1. ZrGe$_2$O$_6$ in Pbcn: PBE0 E$_g$ (PBE0) 5.56 eV